DFT results

| formula | symmetry | case | method | remark | result |
|---|---|---|---|---|---|
| Al2Te5 | Cmc21 | - | rev-vdW-DF2 | - | energy of formation -0.3 eV/atom |
| Bi2STeI2 | - | Se substituting for I (site 2 of 2) in a sheet, 1 in 12 | SCAN | doubtful: it includes the strain energy of another functional's geometry | substitution energy 1.4 eV |
| Pd₃Cu | P6₃/mmc | - | rMS-RPBEl | - | density of states within about 0.2 eV of the Fermi level 1.102 states/eV per atom |
| ZrTi₃Fe₄H₄ | Fmm2 | - | r2SCAN | - | calculated band gap 0.0 eV |
| (010) Sc₂Pt₄AlSi surface | Amm2 | 5.3-Å-thick slab | r2SCAN | - | calculated band gap 0.0 eV |
| RbScTe₂ | R3m | substitutional S on the Te site (site 2 of 2), site fraction 1/14 | vdW-DF3-opt1 | doubtful: it includes the strain energy of another functional's geometry | substitution energy -1.0 eV |
| YMn₂Ge₂ | I4/mmm | - | HSE06 | - | calculated band gap 0.0 eV |
| SnGeSi10 | Pmm2 | P substituting for Si (site 8 of 10), 1 in 20 | AM05 | doubtful | net spin moment of the cell 0.092 μB; largest spin moment on one atom 0.008 μB |
| (100) AuAg surface | Pmma | 11.9-Å-thick slab | v2-sregTM | - | work function 4.8 eV |
| fergusonite LuNbO4 | C2/c | Sn substituting for Lu, 1 in 4 | r²SCAN+rVV10 | - | substitution energy 7.4 eV |
| Ga₅Al₂P₄As₃ | R3m | substitutional Cd on the Al site (next to 1 As and 3 P), site fraction 1/6 | HSE06 | - | calculated widest gap near the Fermi level 1.827 eV; calculated gap between filled and empty levels 0.000 eV |
| ScNiAlO₄ | Imma | neutral Ni vacancy, periodic cell with 28 atoms | LDA | not the ground state; doubtful | calculated widest gap near the Fermi level 1.318 eV |
| InGa₂AlP₄ | Pmm2 | neutral Ga-on-Al antisite, relative to the pure elements, supercell of 32 atoms | PBEsol | - | defect formation energy 0.4 eV |
| (110) Pt₂Pd surface | I4/mmm | 3.9-Å-thick slab | PBEsol | doubtful | density of states within about 0.2 eV of the Fermi level 1.838 states/eV per atom |
| Ta₄Nb₂C₃ | P31m | neutral Nb vacancy, relative to the pure elements, supercell of 27 atoms | PET-OMAD-S (machine-learned potential) | - | defect formation energy 4.5 eV |
| (101̄1) Ni₂CuSn₄ surface | R3̄m | 10.7-Å-thick slab | HSE12s | doubtful: it includes the strain energy of another functional's geometry | surface energy 0.9 J/m2 |
| Nb₂AsP | P1 | neutral P-on-Nb antisite (site 1 of 4), periodic cell with 24 atoms | PBEsol | doubtful | net spin moment of the cell 0.276 μB; largest spin moment on one atom 0.043 μB |
| YMn₃Al₄O₁₂ | Im3̄ | - | mTASK | not the ground state | largest spin moment on one atom 3.992 μB |
| WSn₃S₅Se₃ | Cm | substitutional As on the S site (site 1 of 3), site fraction 1/10 | PET-OMat-S (machine-learned potential) | - | substitution energy 1.4 eV |
| Ti₃Ru₄Al | Pmmm | - | r²SCAN+SOC | - | calculated band gap 0.0 eV |
| MgAg2TiS4 | I-4 | Br substituting for S, 1 in 16 | HISS | - | calculated widest gap near the Fermi level 2.473 eV; calculated gap between filled and empty levels 2.473 eV; net spin moment of the cell 1 μB; largest spin moment on one atom 0.855 μB |
| CaLa2Bi9 | P4/mmm | neutral H interstitial, 24-atom cell | HSE06 | - | density of states within about 0.4 eV of the Fermi level 0.454 states/eV per atom |
| ZnTeMoO₆ | P2₁2₁2 | ultrathin sheet, 2 ML | HSE06+D3 | - | cleavage energy 0.4 J/m2 |
| (001) NiAu₂ surface | C2/m | 6.7-Å-thick slab | HSE06 | - | net moment 0.3 μB/atom |